DFT results

When a freestanding sheet of molybdenum diselenide (MoSe2) (bilayer, parallel stacking, Se over Se) is calculated with DFT (LDA), the ionisation energy is 5.55 eV. We ran r2SCAN+D3(BJ) on a freestanding sheet of gallium(II) sulfide (GaS) (two monolayers stacked with a 180° twist, sulfur over hollow sites) and found that its ionisation energy is 6.15 eV. We ran HSE03 on a sheet of SnSSe (two layers, parallel, S over Se) (remark: doubtful) and found that its ionisation energy is 6.09 eV. When a freestanding sheet of ordered InSe0.5S0.5 (two monolayers stacked with a 180° twist, selenium over hollow sites) is calculated with PBE+D2 (remark: doubtful), the ionisation energy is 6.03 eV. We ran HSE06@PBE on a freestanding sheet of tungsten diselenide (WSe2) and found that its ionisation energy is 5.31 eV. When a sheet of SbBiSeTe2 (two layers, turned 180°, Te over Te) is calculated with hybrid DFT (HSE06) (remark: doubtful), the ionisation energy is 5.15 eV. When a freestanding sheet of gallium selenide (GaSe) (bilayer, parallel stacking, Se over Se) is calculated with r2SCAN+D3(BJ), the ionisation energy is 5.83 eV. We ran DFT (LDA) on a sheet of WSeTe (two layers, turned 180°, Se over a hollow) (remark: doubtful) and found that its ionisation energy is 4.40 eV.